r2SCAN meta-GGA run on Li3MnU2Se6 (C2/m) finished: formation enthalpy = -1.44 eV atom⁻¹
r2SCAN meta-GGA run on CaNiAuSi₂ (I4̄m2, #119) finished: ρλ figure of merit along the worst transport axis = 12.1 ×10⁻¹⁶ Ω m²
r2SCAN meta-GGA run on Ru₅CuGa₆ (Immm, #71) finished: N(EF) = 0.34 per eV per atom
r2SCAN+rVV10 shifted to the HSE06 gap run on K₂CdI₂F₂ (I4/mmm, #139) finished: static refractive index n(0) = 1.81, high-frequency dielectric constant ε∞ = 3.28, real part of the complex refractive index at 589 nm = 1.85, Δn(λ → ∞) = 0.151, double refraction for 589 nm light = 0.178, Abbe value = 26